First-principles data

dielectric-dependent r²SCAN hybrid on r²SCAN geometries run on CSi (F-43m), positive Frank partial dislocation, (111) stacking fault bounded by 1/3⟨111⟩ partials running along ⟨110⟩, minimum-energy core found, arrayed dipoles with a core-to-core spacing of 15 Å (remark: the same calculation in HSE06 missed its lab check; the cell has little or no gap, so it may not be converged; an electronic state is unsure) finished: highest occupied level relative to the bulk VBM, over both cores (bulk band gap 2.6 eV) = 2.33 eV, energy of the lowest empty state with respect to the top of the bulk valence band, taken over both cores, at a bulk energy gap of 2.6 eV = 2.65 eV
dielectric-dependent r²SCAN hybrid on r²SCAN geometries run on BP (F-43m), 30° Shockley partial dislocation, Burgers vector 1/6⟨112⟩, line along ⟨110⟩, glide plane (111), core structure: glide set, with its core atoms paired along the line, dipole array with cores 15 Å apart (remark: the same calculation in HSE06 missed its lab check) finished: highest occupied level relative to the bulk VBM, over both cores (bulk band gap 2.0 eV) = 0.15 eV, energy of the lowest empty state with respect to the top of the bulk valence band, taken over both cores, at a bulk energy gap of 2.0 eV = 1.71 eV